DFT results

HSE06 hybrid DFT run on (1 1 0) CuGaHfSc surface (F-43m), thickness t = 9.2 Å finished: magnetic moment per atom = 0.2 μB/atom
HSE06 hybrid DFT run on MnPd4 (I4/m) (remark: not the ground state) finished: magnetic moment per atom = 1.1 μB/atom
DFT (PBEsol) run on (11-20) CuGaU surface (P63/mmc), thickness t = 9.1 Å finished: magnetic moment per atom = 0.9 μB/atom
DFT (PBEsol) run on Fe3In4 (C2/m) finished: magnetic moment per atom = 0.9 μB/atom
DFT (PBEsol) run on Ni8Ru (I4/mmm) finished: magnetic moment per atom = 0.6 μB/atom
DFT (PBEsol) run on Ni8Sb (I4/mmm), (001) surface, 5.4 Å film finished: magnetic moment per atom = 0.4 μB/atom
DFT (PBEsol) run on (1 0 0) HfNb2O8Ti surface (Cmm2), thickness t = 10.1 Å (remark: doubtful: the cell isn't fully relaxed) finished: magnetic moment per atom = 0.1 μB/atom
r²SCAN+rVV10 run on (0 0 1) O3VZn surface (P-1), thickness t = 5.0 Å finished: magnetic moment per atom = 0.2 μB/atom
HSE06 hybrid DFT run on (1 1 0) Al2CrIr surface (Fm-3m), thickness t = 6.4 Å finished: magnetic moment per atom = 1.0 μB/atom
MVS run on MnCoSe2 (P-4m2), sheet, 3 layers finished: magnetic moment per atom = 1.6 μB/atom
HSEsol run on (0001) Co3Ni3Pt surface (P63/m), thickness t = 6.1 Å finished: magnetic moment per atom = 1.4 μB/atom
HSE06 hybrid DFT run on (1 0 1) Fe2P2Sr surface (I4/mmm), thickness t = 3.6 Å finished: magnetic moment per atom = 1.1 μB/atom
DFT (PBEsol) run on Mn4Sn4Y3 (Immm) finished: magnetic moment per atom = 1.1 μB/atom
r²SCAN+rVV10 run on MgMnO6Sc2 (R-3) finished: magnetic moment per atom = 0.3 μB/atom
r2SCAN meta-GGA run on CoPt3Ni3 (Cm) finished: magnetic moment per atom = 0.7 μB/atom
rVV10 run on VSe2 (vanadium(IV) selenide) (R3m), 2D form, 2 ML finished: magnetic moment per atom = 0.3 μB/atom
DFT (PBEsol) run on SrCuO2, (100) film, about 9 Å thick, with Co for the outermost Cu finished: magnetic moment per atom = 0.2 μB/atom
HSE06 hybrid DFT run on (10-10) CoFeNi2 surface (P-3m1), thickness t = 4.3 Å finished: magnetic moment per atom = 1.7 μB/atom
BEEF-vdW run on Fe4Ga3Ge (P4/mmm) finished: magnetic moment per atom = 0.2 μB/atom
B3PW91 run on K2MnF5 (potassium pentafluoromanganate(III)) (P4/mmm) (remark: not the ground state) finished: magnetic moment per atom = 0.5 μB/atom
HISS run on (10-10) Br6Cs2MnSr surface (P-3m1), thickness t = 13.3 Å finished: magnetic moment per atom = 0.5 μB/atom
EV93 run on Sr2CuCrO3S (P4/nmm), (100) surface, 9.7 Å film finished: magnetic moment per atom = 0.4 μB/atom
r2SCAN meta-GGA run on (1 0 1) Co2Ni3 surface (I4/mmm), thickness t = 9.7 Å finished: magnetic moment per atom = 1.2 μB/atom
BLYP run on (1 0 0) CoTi2 surface (I4/mmm), thickness t = 11.8 Å finished: magnetic moment per atom = 0.1 μB/atom